Formula & Case & Method & Remark & ΔΦ_B for electrons (P away from electrode − P toward electrode) [eV] \\
\hline
short-circuited Ti(0001)/ZrO2(111)/Ti(0001) capacitor with a polar Pca2_1 film & 6 cation planes thick, hcp Ti strained to fit the film, single domain, polarization counted from cubic fluorite & RPBE on r2SCAN+rVV10 geometries & the same calculation in r2SCAN+rVV10 missed its lab check; the electrode is strained by up to 7.4%; an electrode reconstructed; an interface reacted; includes any change in the interface's bonding & -0.08 \\